Hf2Ta2Se7Te [Pm], Bi substituting for Se (site 5 of 7), 1 in 14 / r²SCAN+D3(BJ) / density of states within about 0.4 eV of the Fermi level 0.421 states/eV per atom
Zr6SnGeSi2 [Amm2] / DFT-PBEsol / volume 19.4 Å³/atom
orthorhombic Y3RhPd2InSn2 (110) surface [Amm2], 7.1 Å slab / r²SCAN+SOC (remark: doubtful: it includes the strain energy of another functional's geometry) / surface energy 1.39 J/m2
triclinic In7PAs4Sb2 [P1] / M06-SX / calculated widest gap near the Fermi level 0.235 eV / calculated gap between filled and empty levels 0.235 eV